Calculated properties

polar o-ZrO2 co-doped with cation-site Y (6.25%) and anion-site H (3.12%) (stress-free, one quasi-random Zr30Y2O62H2 cell) was studied in r2SCAN+rVV10, where its mean Born effective charge of Y equals 3.92 e, its mean Born effective charge of Zr equals 5.34 e, its mean Born effective charge of O equals -2.68 e and its mean Born effective charge of H equals -0.96 e.

interstitial oxygen in an m-HfO2(010) stack contacted on both sides by Mo(110) electrodes (3.5 Å from the electrode's outer plane at interface 1, in the monoclinic HfO2, 9.4×10¹³ per cm²) was studied in HSE06 hybrid DFT (remark: one site in one model; the defect moves or rebonds away from this site; only one void was searched; not checked against measurements), where its formation energy at the electrode's Fermi level (against O2 molecules) equals -4.42 eV.

Within PBEsol ΔSCF on r2SCAN+rVV10 geometries, a Cl atom (bonded to Mo; Cl-Mo 2.28 Å) of intact adsorbed MoOCl4 on bare m-ZrO2(-111) surface (coverage 0.75 per nm²) (remark: not checked against measurements; partly dissociated, with a bond stretched by over 18%) is found to have a core-level Cl 2p3/2 binding-energy shift (relative to Cl bonded to Mo in gaseous MoOCl4) of -1.73 eV.

[VO(C3H3O4)(C3H4O4)(OH)]+ in aqueous media (octahedral, singlet, ligand bound by 4 carboxyl O, protonated at carboxyl O ×3; ligand, in any protonation state: malonate) was studied in B3LYP-D4/C-PCM with 12 explicit outer waters (remark: a species often fell apart among outer waters), where its mean bond length from V to the ligand's carboxyl O equals 2.058 Å, its mean bond length from V to oxo equals 1.575 Å, its mean bond length from V to hydroxide equals 1.727 Å, its number of hydrogen bonds donated to the outer waters equals 4 and its number of hydrogen bonds accepted from the outer waters equals 4.

the reaction Ru(Me-amd)2(CO)2* → Ru(Me-amd)(CO)2* + Me-amd* on Ru(10-15) precovered with 5.9 Al per nm² (1.69 nm² cell, Me-amd: N,N'-dimethylacetamidinate) was studied in rev-vdW-DF2 (remark: this method missed its lab check on clean surfaces' barriers; DFT didn't follow the whole path), where its activation barrier from the adsorbed reactant equals 0.06 eV and its energy of the transition state relative to the gas-phase reactant equals -4.10 eV.

H transfer from adsorbed SiH2Cl2 to the surface, leaving adsorbed SiHCl2, on Si-terminated C54-TiSi2(111) already bearing 4.4 CH3CH(CH3)O per square nanometer (1.36 nm² cell) was studied in harmonic transition-state theory on optB88-vdW//rev-vdW-DF2 (remark: the same calculation in rev-vdW-DF2 missed its lab check on clean surfaces' barriers; the surface itself rearranges; the layer rearranges into a lower form than its reference; an adsorbed state may be short-lived; the layer has a lower arrangement that the search missed; counts from the reactant's rearranged layer; the top may be too high, as its layer is in a higher form than the reactant's; the search may have missed a lower arrangement of the layer; getting through the layer probably has a higher barrier), where its log10 of the forward rate constant in s⁻¹ (200 °C) equals -1.3, its log10 of the forward rate constant in s⁻¹ (300 °C) equals 0.8 and its log10 of the forward rate constant in s⁻¹ (400 °C) equals 2.3.

The band of the C-H stretch of CH2 bonded to C and Ir (the lower in wavenumber of 2 such; one mode per cell) at the reacting site after the step ZnEt* → Zn* + Et* (earlier: ZnEt2 dissociates at its bond to Et) on clean Ir(111) surface (1.0 nm² cell) was studied in DFT (PBEsol) (remark: not checked against measurements; the product may have lower forms), where its infrared intensity (per cell, field normal to the surface) equals 0.3 km/mol.

Within DFT (PBEsol), the band of the Ge-S stretch of S bonded to Ge and Mo (one mode per cell) at the reacting site after the step S-H* + MoO2Cl2 → S-MoO2Cl* + HCl on Ge(100)-(2×1) with 0.5 ML SH and 0.5 ML H (one of each on every dimer, SH all on one side of the row) (1.3 nm² cell) (remark: not checked against measurements; the product may have lower forms; rough, from few k-points) is found to have an infrared intensity (per cell, summed over both in-plane directions) of 28 km/mol.

Within r2SCAN ΔSCF on r2SCAN+rVV10 geometries, a C atom (bonded to 3 H and In, and to Hf of the surface) of intact adsorbed InMe3 on amorphous HfO2 with 6.7 F per nm² (coverage 0.84 per nm²) (remark: its lab check passed, but had no case like this; one small patch, and a learned potential made the glass; the surface is metastable, as it has a lower form) is found to have a core-level C 1s binding energy (from the vacuum level of the adsorbate-free surface, calibrated to one measured line) of 289.22 eV.

the Si(OH)3-CH2F cluster (modelling a low-k film, as deposited or after a plasma) undergoing Si-C bond cleavage by HF2⁻ in water (3 further explicit waters, etchant at 1 mol/L, associative path) was studied in LC-ωPBE-D3(BJ)/SMD//B3LYP-D4 (remark: this method missed its lab check; the change with temperature is unreliable; B3LYP-D4 and ωB97M-V disagree, so the saddle may be misplaced), where its log10 of the Eyring rate per bond in s⁻¹ (80 °C, 1 mol/L of etchant) equals -9.7.

Within B3LYP-D4/C-PCM with no outer waters, aqueous [Fe(C4H5O6)(H2O)4]⁺ (octahedral, quintet, ligand bound by 1 alcohol OH and 1 carboxyl O, protonated at alcohol O, carboxyl O and coordinated alcohol O; ligand, in any protonation state: L-tartrate) is found to have a bond length from Fe to the ligand's carboxyl O of 2.047 Å, a bond length from Fe to the ligand's alcohol OH of 2.230 Å, a shortest bond length from Fe to water of 2.141 Å and a longest bond length from Fe to water of 2.193 Å.

N at an interstitial site in orthorhombic Sb2Se3 was studied in r2SCAN+rVV10 with HSE06 band edges (remark: a lower state may be missing), where its zero phonon line (electron capture at charge +3) equals 0.95 eV.

Within HSE06 on r2SCAN geometries, a Zn atom (bonded to 4 O; 3.66 Å from the defect) at interstitial H (charge -1; as H on metal; nearest metals Zn at 1.6 Å, Zn at 1.7 Å, Zn at 2.8 Å, Zn at 3.1 Å and Zn at 3.2 Å) in amorphous indium-zinc oxide (1:3 In:Zn) (remark: such values missed their lab check; a learned potential made the glass; usually not the lowest form at this charge; includes a lasting rearrangement of the glass) is found to have a quadrupole coupling C_Q of ⁶⁷Zn of 19.6 MHz.

the aqueous oxidation of the Al-P bond of AlCl2(H2O)-PH2 (a cluster model of AlP) by H2O2 (3 further explicit waters, etchant at 1 mol/L, multistep oxidation) was studied in ωB97M-V/SMD//B3LYP-D4 (remark: this method missed its lab check; probably too high, as this functional overestimates saddles with a long O-O bond; includes the metal's uptake of water; the metal may hold too few waters), where its electronic energy of the fourth transition state relative to the separated reactants (P-O forms, Al-P breaks, O-O breaks and 2 H transfers) equals -44.8 kJ/mol.

Within r2SCAN meta-GGA, a Ga atom (bonded to 4 O; 3.88 Å from the defect) at interstitial H (charge -1; as H on metal; nearest metals Ga at 1.5 Å, Ga at 2.7 Å, Ga at 2.9 Å, In at 3.2 Å and Ga at 3.3 Å) in amorphous indium-gallium oxide (1:5 In:Ga) (remark: such values missed their lab check; a learned potential made the glass; usually not the lowest form at this charge; includes a lasting rearrangement of the glass) is found to have a quadrupole coupling C_Q of ⁷¹Ga of 17.4 MHz and a field-gradient asymmetry η of 0.89.

Within r2SCAN on r2SCAN+rVV10 geometries, intact adsorbed benzotriazole on clean W(110) surface (coverage 0.88 per nm²) is found to have a work function with the adsorbate of 3.87 eV.

manganese diffusion in the Rh lattice was studied in r2SCAN meta-GGA (remark: this method missed its lab check), where its migration barrier of the pair of substitutional Mn and a vacancy on Rh sites equals 1.85 eV.

Within r2SCAN+rVV10, NH2/H-terminated GaN(10-10) (NH2 on every top Ga, H on every top N) with 6.1 NH2 nm⁻² exchanged for Br (0.99 nm² cell) is found to have a number of broken back bonds in the cell of 0.

Within DFT (PBEsol), the band of the O-H stretch of hydrogen-bonded OH bonded to Ga and In (one mode per cell) at the reacting site before the step O-H* + AlMe3 → O-AlMe2* + CH4 on amorphous InGaZnO4 slab bearing 6.9 OH per square nanometer of surface (1.2 nm² cell) (remark: not checked against measurements; one small patch, and a learned potential made the glass; rough, from few k-points) is found to have an infrared intensity (per cell, summed over both in-plane directions) of 2200 km/mol.

The La–Y complex (La_Zr–Y_Zr) in ordered Hf0.5Zr0.5O2 in Pc (polar orthorhombic phase, Hf and Zr in alternate (001) planes, charge -1, spin 1/2, about C1 symmetry, nucleus: Zr with 7 O at 2.05 to 2.21 Å, 3.11 Å from the atom with the most spin) was studied in DD-PBE0 on HSE06 geometries (remark: this charge is never the stable one), where its quadrupole coupling eQVzz/h of ⁹¹Zr equals 12.3 MHz and its net spin on the atom (in its Voronoi cell) equals -0.006 electrons.

the surface reaction Hf(NH)F_ads → Hf(NH)_ads + F_ads on HfN(100), Hf/N termination was studied in optB88-vdW//rev-vdW-DF2 (remark: the same calculation in rev-vdW-DF2 missed its lab check), where its activation barrier from the adsorbed reactant equals 1.42 eV.

Within r2SCAN meta-GGA, a single interstitial Ir atom in a-Y2O3 (charge -1, mean over cells' lowest sites) (remark: a learned potential made the glass) is found to have a Bader charge of Ir of -0.67 e and a net spin moment of 0.0 μB.

Within HSE06 on r2SCAN geometries, an O atom (bonded to 1 In and 3 Zn; 3.17 Å from the defect) at an O vacancy (charge 0; the missing O was bonded to 1 In, 1 Ga and 1 Zn; nearest metals Ga at 1.7 Å, Zn at 1.9 Å, In at 2.4 Å, Zn at 3.0 Å and Zn at 3.5 Å) in In-Ga-Zn oxide (amorphous, 4:2:3 metal atomic ratio) (remark: such values missed their lab check; a learned potential made the glass) is found to have a quadrupole coupling C_Q of ¹⁷O of -1.61 MHz.

an ordinary Si-Si bond with 2 additional fluorine atoms close to the interface between SiO2 and Si0.75Ge0.25(001) coherently strained to Si (1.6 Å into the Si0.75Ge0.25 from interface 1) was studied in r2SCAN meta-GGA (remark: one site in one model; shallow levels aren't counted; its depth differs with its charge), where its stable charge across the gap of Si0.75Ge0.25 equals 0.00 e.